hexagonal Mg2AuAl in P63/mmc, #194, (10-10)-oriented surface, outermost layer a half-occupied layer of Al, subsurface Mg2Au
functional: r2SCAN
direction-averaged surface stress (tensile positive): 1.7 N/m

57R-SiC, (10-11)-oriented surface, outermost layer SiC, subsurface SiC, SiC and Si2C2, from the bulk band edges
functional: r2SCAN
valence band maximum below the vacuum level: 5.88 eV
measured: SiC (cubic, F-43m): ionisation energy = 7 eV (photoemission threshold)

hexagonal YAu2Ga in P63/mmc, #194, (0001)-oriented surface, outermost layer a half-occupied layer of Au, subsurface Ga and, on the other side, outermost layer a half-occupied layer of Au, subsurface Y
functional: r2SCAN
average surface energy: 1.17 J/m^2
isotropic part of the mean tensile surface stress: 1.4 N/m

fluorite-type PtSn2, (111)-oriented surface, outermost layer Sn, subsurface Pt
functional: r2SCAN
direction-averaged surface stress (tensile positive): 2.0 N/m

tetragonal BeZnSn2As4 in I-4, #82, Al_Sn defect, 2d site at (0, 0.5, 0.75)
functional: HSE06
acceptor ionization energy (−/0): 0.03 eV
transition level ε(−/0) measured down from the CBM: 1.12 eV

orthorhombic Dy2ZrS5 in Pnma, #62, (001)-oriented surface, outermost layer S, subsurface 3 S
functional: r2SCAN
specific surface energy: 0.57 J/m^2

tetragonal BaCo2B2 in I4/mmm, #139, B interstitial migration, path: the easiest
functional: r2SCAN on a learned potential's paths
diffusion barrier: 0.82 eV

cubic Hf3GeO8 in P-43m, #215, Ge_i defect
functional: r2SCAN with HSE06 band edges
transition level ε(2+/4+) measured from the VBM: 3.20 eV
transition level ε(2+/4+) measured down from the CBM: 2.90 eV
transition level ε(0/2+) measured from the VBM: 3.64 eV
transition level ε(0/2+) measured down from the CBM: 2.46 eV
acceptor ionization energy (−/0): 3.99 eV
transition level ε(−/0) measured down from the CBM: 2.12 eV

cubic ScRu3C in Pm-3m, #221, (111)-oriented surface, outermost layer a half-occupied layer of C, subsurface ScRu3
functional: r2SCAN
specific surface energy: 2.58 J/m^2

orthorhombic Ti3Sn7O20 in Cmmm, #65, Sn_Ti defect, 2a site at x = 0, y = 0, z = 0, growth conditions giving the lowest defect formation energy
functional: r2SCAN with HSE06 band edges
remark: Its formation energy is below zero at every Fermi level, so either the crystal takes up this defect in bulk, or a competing phase that would limit it isn't listed
E_f(q = 0, EF = E_VBM): -0.25 eV

orthorhombic GdSeI in Pmmn, #59
functional: r2SCAN+rVV10
nearest-neighbour Gd–Se distance: 2.86 Å
nearest-neighbour Gd–I distance: 3.06 Å

hexagonal ThAgIn in P63/mmc, #194
functional: r2SCAN
DOS(EF) (with SOC): 0.73 per eV per atom

tetragonal Mg2SnSiP4 in I-4, #82, (110)-oriented surface, outermost layer P, subsurface MgSn, from the bulk band edges
functional: r2SCAN
E_vac − E_CBM: 3.67 eV

monoclinic K2Zn3(SeO3)4 in C2/c, #15, (100)-oriented surface, outermost layer K, subsurface Se
functional: r2SCAN
direction-averaged surface stress (tensile positive): -0.5 N/m

tetragonal BaLa2In2O7 in P42/mnm, #136, V_In defect, Δμ at the growth limit of lowest defect ΔHf
functional: r2SCAN with HSE06 band edges
E_f(q = +3, EF = E_VBM): 2.65 eV
E_f(q = +2, EF = E_VBM): 3.11 eV
E_f(q = +1, EF = E_VBM): 3.73 eV
E_f(q = 0, EF = E_VBM): 4.78 eV
E_f(q = -1, EF = E_VBM): 6.11 eV
E_f(q = -2, EF = E_VBM): 6.94 eV

rhombohedral Mg3WO6 in R-3, #148, Al_Mg defect, Δμ at the growth limit of lowest defect ΔHf
functional: r2SCAN with HSE06 band edges
formation energy with the Fermi level at midgap: -0.22 eV

WSeS in P-3m1, Se vacancy, site 2d at 1/3 2/3 0.44
functional: r2SCAN+rVV10 with HSE06 band edges
transition level ε(2−/0) measured from the VBM: 1.12 eV
transition level ε(2−/0) measured down from the CBM: 0.06 eV

hexagonal YScO3 in P63cm, #185, Y_Sc defect, Δμ at the growth limit of lowest defect ΔHf
functional: r2SCAN with HSE06 band edges
remark: further charges may be stable
formation energy with the Fermi level at midgap: 0.42 eV

orthorhombic Sc2Zn5In in Amm2, #38
functional: r2SCAN
formation energy per atom: -0.31 eV atom⁻¹

monoclinic CaAgSbTe3 in P21/m, #11, Ca_Sb defect
functional: r2SCAN+rVV10 with HSE06 band edges
acceptor ionization energy (−/0): 0.00 eV
transition level ε(−/0) measured down from the CBM: 1.21 eV

cubic Ba2MgTeO6 in Fm-3m, #225, (100)-oriented surface, outermost layer a half-occupied layer of Ba, subsurface O, from the bulk band edges
functional: HSE06
valence band maximum below the vacuum level: 4.95 eV

orthorhombic Ni3(BO3)2 in Pnnm, #58, (010)-oriented surface, outermost layer O, subsurface a half-occupied layer of B, 2 O and 3 Ni
functional: r2SCAN+U
position of filled surface states above the valence band edge: 1.76 eV
empty surface state depth below EC: 0.62 eV
direction-averaged surface stress (tensile positive): -0.5 N/m

orthorhombic Mg2HgS3 in Fdd2, #43, V_Hg defect, Δμ at the growth limit of lowest defect ΔHf
functional: r2SCAN with HSE06 band edges
remark: further charges may be stable
E_f(q = +4, EF = E_VBM): 0.28 eV
E_f(q = +3, EF = E_VBM): 0.53 eV
E_f(q = +2, EF = E_VBM): 0.74 eV
E_f(q = +1, EF = E_VBM): 2.01 eV
E_f(q = 0, EF = E_VBM): 2.66 eV
E_f(q = -1, EF = E_VBM): 3.49 eV

Ba7Al4Sb9 in Pmmn, (010) surface, ending in Ba over Sb and Ba2AlSb2
functional: r2SCAN+rVV10
direction-averaged surface stress (tensile positive): 0.6 N/m

orthorhombic TiCoAs in Pnma, #62, Sr in dilute solid solution
functional: r2SCAN
remark: it replaces Ti; with a chemical potential of -1.88 eV for the replaced atom
impurity solution energy relative to its pure element: 1.41 eV

Sn0.375Cd0.625Se in P63mc, #186, randomly mixed alloy
functional: HSE06
remark: The cell didn't keep the structure that is given, since its atoms moved up to 2.0 Å from their sites and it was strained by 6%, so its values are those of a distorted form
theoretical bandgap: 1.53 eV

tetragonal Ta9VO25 in I-4, #82, Ta_V defect
functional: r2SCAN with HSE06 band edges
number of unpaired electrons per defect of charge +3: 1
number of unpaired electrons per defect of charge +2: 0.00
number of unpaired electrons per defect of charge 0: 0.00

tetragonal SrWO4 in P4/nbm, #125, Nb_W defect
functional: HSE06
transition level ε(−/+) measured from the VBM: 1.79 eV
transition level ε(−/+) measured down from the CBM: 3.55 eV

tetragonal VMoO5 in P4/n, #85
functional: r2SCAN+U+rVV10
magnetic moment per atom: 0.00 μB per atom

Cu2HgGe0.4Sn0.6S4 in I-42m, #121, randomly mixed alloy
functional: r2SCAN
formation energy per atom: -0.38 eV atom⁻¹

BaSe3 in P-421m, interstitial H
functional: r2SCAN+rVV10 with HSE06 band edges
remark: further charges may be stable
zero-phonon transition energy for electron capture by the q = 0 defect: 0.96 eV
reorganisation energy λ for electron capture by a centre of charge 0: 0.82 eV

monoclinic Y(SeO3)F in P21/m, #11, F_O defect, Wyck. 2e, frac. coords 0.08 0.25 0.48, defect's lowest-energy growth limit
functional: r2SCAN with HSE06 band edges
formation energy with the Fermi level at midgap: 1.40 eV